Computed values

SevenNet-0 (machine-learned potential) predicts that Nb3Zn (Pm-3n) has a G_VRH of 27.91 GPa, a Hill-averaged Young's modulus of 78.94 GPa, an elastic constant C11 of 183.3 GPa, an elastic constant C12 of 138.6 GPa, an elastic constant C44 of 32.39 GPa and a maximum zone-centre vibrational frequency of the computational cell of 183.1 1/cm.

PET-OMat-S (machine-learned potential) predicts that AlScTe2 (P-3m1, no. 164) ((4+4) SL) has a G_VRH of 27.55 GPa, a Hill-averaged Young's modulus of 68.37 GPa, a ν (Hill average) of 0.241, a speed of sound (longitudinal, polycrystalline) of 3.936 km/s, a transverse elastic wave velocity in the polycrystal of 2.299 km/s and a Debye temperature ΘD from the average sound velocity of 256.1 K.

MACE-MPA-0 (machine-learned potential) predicts that Ti2CoAl2 (I4mm) has a G_VRH of 69.59 GPa, a Hill-averaged Young's modulus of 178.8 GPa, an elastic constant C11 of 224.9 GPa, an elastic constant C12 of 81.14 GPa, an elastic constant C13 of 107.9 GPa and an elastic constant C33 of 199.7 GPa.

EAM (force field) gives Ag3Cu3Ti2 (Pmm2, no. 25) ((1+1) SL) a G_VRH of 32.96 GPa, a Hill-averaged Young's modulus of 90.58 GPa, a maximum zone-centre vibrational frequency of the computational cell of 257.1 1/cm, a ν (Hill average) of 0.374, a speed of sound (longitudinal, polycrystalline) of 4.511 km/s and a transverse elastic wave velocity in the polycrystal of 2.024 km/s.